First-principles data

compound, space group, case, theory, result
HfZrGe2O8, No. 82, +2% equibiaxial strain in (001), SevenNet-0 (machine-learned potential), energy difference ΔE with respect to the unstrained lattice 10.25 meV atom⁻¹; mean biaxial stress (tension positive) 7.534 GPa
GaAl2PAs2, P3m1, +0.75% biaxial strain in the (0001) plane, HSE06@PBE, calculated Eg 1.73 eV
Al2AsP, No. 115, "[110] axis strained by -1.5%, remaining dimensions unchanged", HSE06 hybrid DFT, calculated minimum direct energy gap 2.202 eV
GeSi13, No. 160, -2% equibiaxial strain in (0001), DFT (PBE), atomic volume 20.0 A^3/atom